First-principles data

Compound & Symmetry & Theory & Average bond length from Au to its 4 closest atoms [Å] \\
\hline
AgAuCu4I4Br4 & Imm2 & r²SCAN & 2.699 \\